amorphous Hf2Si2O5N2, reaction Si-O + H2 → Si-H + H-O of one molecule with one Si-O bond, at one 1.61 Å bond picked for a low transition state, with the attacked Si bonded to 3 O and 1 N, and the leaving O to 1 Si and 1 Hf at an angle of 97° to the bond, with the molecule beside it, before it reacts by r2SCAN+rVV10 (remark: a learned potential made the glass; other bonds change too) -> Si···O separation of the attacked centre and the leaving atom 1.61 Å, r(Si_attacked–H_mol) for the molecule's attacking atom 3.80 Å, distance between the attacking H of the molecule and the transferred H 0.77 Å, distance d(O–H) between the leaving and transferred atoms 1.76 Å